Simulation summary

Q: What does GLLB-SC give for ordered GaTe0.75Se0.25 (P3m1) (remark: doubtful)?
A: The effective mass of electrons is 0.16 m₀.

Task: estimate the MGGAC result for NaBaAs (F-43m).
Answer: effective mass of electrons 0.26 m₀